Computed values

transition-state theory on r²SCAN+rVV10 gives the reaction O-[C2H6ClSi]* + HfCl4 → O-HfCl3* + [C2H6ClSi]Cl at a full inhibitor layer of dichlorodimethylsilane (bound by SiMe2Cl2 + H* → SiC2H6Cl* + HCl; 2.8 per nm²), less one molecule per cell, on a-SiO2 with an OH site density of 4.1 sites/nm² (1.45 nm² supercell, gas pressure 10 Pa) (remark: not checked against measurements; one patch of a glass that a learned potential made; the slab has a lower form; with estimated vibrations) a lg(r_net / s⁻¹) per site, competing pathways excluded, T = 150 °C of -16.0, a lg(r_net / s⁻¹) per site, competing pathways excluded, T = 250 °C of -13.1 and a lg(r_net / s⁻¹) per site, competing pathways excluded, T = 350 °C of -11.1.